DFT results

Task: estimate the LAK on r2SCAN geometries result for a Zn atom (neighbours O at 1.89, 2.02 and 2.11 Å; H at 1.75 Å; nearest metal Ga at 2.82 Å; 1.71 Å from the defect) at an O vacancy holding one H (charge 0; as H on metal; the missing O was bonded to 1 In, 1 Ga and 1 Zn; nearest metals Zn at 1.7 Å, Ga at 1.9 Å, In at 2.8 Å, Ga at 3.2 Å and Zn at 3.7 Å) in amorphous InGaZnO4 with a low mass density of 4.75 g cm⁻³ (remark: not checked against measurements; a learned potential made the glass; it may ionize in a larger cell; the isotropic part lacks core polarization; this form is never the stable one in HSE06).
Answer: A_iso(⁶⁷Zn) 63.8 MHz, smallest-magnitude principal component of the zinc-67 hyperfine interaction 60.0 MHz, principal ⁶⁷Zn hyperfine coupling constant of intermediate magnitude 60.9 MHz and ⁶⁷Zn hyperfine coupling A_zz (largest-magnitude principal value) 70.7 MHz